DFT results

Compound	Symmetry	Case	Method	Result	observed
ZnSe2	P-421m	-	r²SCAN+D4	E_exf per unit area 17.3 meV Å⁻²	-
SrCu2ZnO4	I4mm	-	r²SCAN	largest local moment 0.49 Bohr magnetons; volume magnetization μ0M 0.00 T; energy of the lowest non-ferromagnetic order relative to the ferromagnetic state -49 meV per magnetic atom	-
AgNbO3	R3	spin polarisation off	r²SCAN	theoretical band gap 2.09 eV	AgNbO3 (perovskite): band gap 2.7 eV (approximate value)
RbNa5As2	P-3m1	-	HSE06	theoretical Eg^dir 0.31 eV	-
β-Rb2C2O4	-	-	PBEsol	magnetic moment 0.00 Bohr magnetons per atom	-
FeO	C2/c	transition: Néel	r²SCAN+U fit to orders, Monte Carlo	Néel point from a spin-model fit to magnetic orders 280 K	FeO (Fm-3m): Néel temperature 198 K (bulk)
Li3Y2MnAs4	P-3m1	-	PBE	heat of formation -0.91 eV/atom	-
CeRu3B2	P6/mmm	-	PBE	density ρ 9.67 g cm⁻³; E_hull (compound itself excluded from the hull) -25 meV atom⁻¹; cohesive energy 6.68 eV/atom; D(EF) 0.72 per eV per atom	-